* reaction N2H4* → 2 NH2* on Ru(0001) precovered with 1.9 (MeCp) per nm², 1.59 nm² cell: optB88-vdW//rev-vdW-DF2 (remark: not checked against measurements) ΔE_r (each adsorbed species calculated separately) -1.87 eV
* clean anatase TiO2(101), C atom (in C3H7O; bonded to 3 H and C; one of 2 alike) of the adsorbed product of the step Ti(OiPr)4 → Ti(OiPr)3* + OiPr*, coverage 0.86 per nm²: HSE06 ΔSCF on r2SCAN+rVV10 geometries (remark: not checked against measurements; the product may have lower forms) core-level C 1s binding-energy shift (relative to C bonded to 3 H and C in gaseous Ti(OiPr)4) 0.05 eV
* Ta(NMe2)5 adsorbed on bare β-Si3N4(0001), coverage 0.67 per nm², intact: r2SCAN+rVV10 (remark: not checked against measurements; the surface is metastable, as it has a lower form; at best metastable, as a reacted form is lower in r2SCAN+rVV10) binding energy to the surface (negative if bound) -4.10 eV
* aqueous H3O⁺ attack on the Si-O bond of the Si(OH)3-OSi(CH3)3 cluster (silylated oxide or low-k film model) by acid hydrolysis, 3 further explicit waters, etchant at 1 mol/L, associative path: PBE0-D3(BJ)/SMD//B3LYP-D4 (remark: this method missed its lab check; the change with temperature is unreliable; probably too high, as the hydronium must stay beside the bond) log10(k_Eyring/s⁻¹) per bond at 80 °C with 1 mol/L etchant -2.3, log10(k_Eyring/s⁻¹) per bond at 160 °C with 1 mol/L etchant -1.5